Computed values

formula & space group & system & functional & result \\
\hline
Mg4CdS5 & I-4m2 & - & r2SCAN & formation energy from the elements -1.5 eV atom⁻¹ \\
Y8P4S3 & C2/m & - & r2SCAN & shear modulus μ 56 GPa; Young's modulus 139 GPa \\
Co3SnO6 & P2/m & - & r2SCAN & cell volume per atom 10 Å^3/atom \\
Mg1 Mo2 O4 & No. 119 & - & r2SCAN & formation energy from the elements -2.1 eV atom⁻¹ \\
As1 Br6 Hg1 Rb2(2 1 1) surface & No. 225 & - & r2SCAN+rVV10 & surface energy σ 0.1 J m-2 \\
Ga4 Ni3 Rh1(1 1 1) surface & No. 123 & no spin & r2SCAN & vacuum work function 4.8 eV \\
Cs1 Hf1 Na1 Te3 & No. 63 & - & r2SCAN & cell volume per atom 36 Å^3/atom \\
O20 Sn7 Ti3 & No. 65 & - & r2SCAN & lattice thermal conductivity along the most conductive direction at 300 K (BTE, r2SCAN) 18.67 W/m-K \\
Mg2 N2 Zr1 & No. 164 & - & rev-vdW-DF2 & formation energy from the elements -1.2 eV atom⁻¹ \\
clinopyroxene CaMnGe$_{2}$O$_{6}$ & - & - & r2SCAN+U & crystal density 4.50 g/cm³; ΔE vs. competing phases -12 meV per atom \\
Mg9 Ni4 Y11 & No. 65 & - & r2SCAN & shear modulus μ 24 GPa; Young's modulus 62 GPa \\
AlSiCN & P3m1 & temperature: 300 & HSE06 & BTE-predicted c-direction phonon thermal conductivity κ$_{ph}$ at 300 K in HSE06 240.46 W/m-K \\